DFT results

Formula  Symmetry  Case  Functional  max. d_eff (phase-matched, λ = 532 nm) [pm/V]  Phase-matched second-harmonic figure of merit d_eff²/n³ at a fundamental wavelength of 532 nm [pm²/V²]  Powder SHG coefficient at 532 nm [pm/V]  Largest nonlinear optical coefficient d at 532 nm with all waves polarised in the same direction [pm/V]
LiBrO3·H2O  P1  wavelength: 532  at 532 nm, r2SCAN carried to HSE06's gap by Miller's rule  3.53  3.188  3.70  7.99